DFT results

amorphous In-Ga oxide (In:Ga = 1:5), O atom (bonded to 3 Ga; to 2 Ga without the defect; 4.00 Å from the defect) at an O vacancy (charge +2; the missing O was bonded to 3 Ga; nearest metals Ga at 1.4 Å, Ga at 2.2 Å, Ga at 2.4 Å, Ga at 3.4 Å and Ga at 3.5 Å); DFT (r2SCAN) (remark: such values missed their lab check; a learned potential made the glass; the structure isn't a minimum in HSE06; includes a lasting rearrangement of the glass); quadrupole coupling C_Q of ¹⁷O 5.78 MHz; field-gradient asymmetry η 0.29
amorphous Ga-Zn oxide (Ga:Zn = 1:2), O atom (bonded to 1 Ga and 3 Zn; 3.20 Å from the defect) at interstitial H (charge -1; as H on metal; nearest metals Zn at 1.6 Å, Zn at 1.7 Å, Ga at 2.7 Å, Zn at 3.0 Å and Ga at 3.5 Å); DFT (r2SCAN) (remark: not checked against measurements; a learned potential made the glass; usually not the lowest form at this charge; includes a lasting rearrangement of the glass; without the cell's charged background, about 0.2 eV higher per unit of positive charge; with the core hole its sign may differ); initial-state O 1s binding-energy shift (relative to its element's mean in the defect-free film) 0.44 eV; initial-state O 1s binding-energy shift (relative to the same atom without the defect) 0.01 eV